Calculated properties

## 20 µm of 3C-SiC, doped to 7e15 cm⁻³
DFT-PBEsol results
energy above the parent binary compounds: 0.0 meV per atom

## 4 µm thick 2H-GaN layer with a doping concentration of 4 × 10¹⁵ cm⁻³
DFT-PBEsol results
energy above the parent binary compounds: 0.0 meV per atom

## AlGa2InSb4 strained by +2%
DFT-PBEsol results
energy above the parent binary compounds: 12.7 meV per atom

## 32 µm thick 3C-C layer with a doping concentration of 2 × 10¹⁵ cm⁻³
DFT-PBEsol results
energy above the parent binary compounds: 0.0 meV per atom

## InAs at +1% strain
DFT-PBEsol results
energy above the parent binary compounds: 0.0 meV per atom

## Ga3InAs4 at +0.45% strain
DFT-PBEsol results
energy above the parent binary compounds: 17.3 meV per atom